Computed values

## ordered NaBr0.75Cl0.25 [Pm-3m], at p = 1.5 GPa
DFT-LDA results
hole conductivity effective mass (directional harmonic mean): 0.921 m0

## ZnPbS2 [P63mc], cell parameters taken from PbZnSe2
rVV10 results
hole conductivity effective mass (directional harmonic mean): 0.897 m0

## HgPbSeTe [P63mc]
DFT-LDA results
hole conductivity effective mass (directional harmonic mean): 0.499 m0

## LaYSi2O7 [C2], cell parameters taken from YLuSi2O7
GGA-PBE results
hole conductivity effective mass (directional harmonic mean): 1.380 m0

## YScAlN3 [C2/m], -1.2% uniaxial strain along [001]
GGA-PBE results
hole conductivity effective mass (directional harmonic mean): 0.425 m0
E_strained − E_unstrained: 0.742 meV/atom
uniaxial stress σ (positive in tension): -1.755 GPa

## K3Sb2Cl9 [P321], (0001)-plane biaxial strain: +3%
r²SCAN results
hole conductivity effective mass (directional harmonic mean): 0.780 m0
E_strained − E_unstrained: 1.168 meV/atom
average in-plane stress (σxx + σyy)/2 (tensile > 0): 0.296 GPa

## Hf2SrPbO6 [Pmm2]
WC results
remark: doubtful
hole conductivity effective mass (directional harmonic mean): 1.768 m0

## Re2AuNaO8 [I-4], at p = 6 GPa
BLYP results
remark: doubtful
hole conductivity effective mass (directional harmonic mean): 3.797 m0